Simulation summary

[r2SCAN meta-GGA] Cu-Be compound CuBe3 (Pm-3n): ΔH_f = 0.03 eV atom⁻¹